Calculated properties

r2SCAN on r2SCAN+rVV10 geometries run on a free-standing (100) film of 8 cation layers cut from tetragonal (P42/nmc) Hf0.5Zr0.5O2, indexed on a 3.6 × 3.6 × 5.2 Å cell, Hf and Zr in alternate planes, with 3 HCl taken up on each face per 37 Å² cell (remark: not checked against measurements; the bare film is only metastable) finished: adsorption energy per HCl relative to the bare film (negative if favorable) = -1.531 eV
r2SCAN on r2SCAN+rVV10 geometries run on isolated slab with 6 metal-atom layers built from bulk ferroelectric Pca21 HfO2 in the (100) orientation, polar axis ∥ c, 2 O removed and 2 NH put in instead at each surface of a 25 Å² cell (remark: not checked against measurements; the bare film is only metastable) finished: surface functionalization energy per O replaced by NH (from the bare film, reactant NH3, byproduct H2O, negative if downhill) = 1.111 eV
r2SCAN on r2SCAN+rVV10 geometries run on free-standing ZrO2 slab (parent phase: tetragonal P42/nmc, orientation: (001), cation layers: 6), indexed in a 3.6 × 3.6 × 5.2 Å basis, double-sided NH3 adsorption, 1 per side per 26 Å² cell (remark: not checked against measurements; the film left that phase as it relaxed, and what it became depends on the search; the bare film is only metastable) finished: adsorption energy per NH3 relative to the bare film (negative if favorable) = -1.286 eV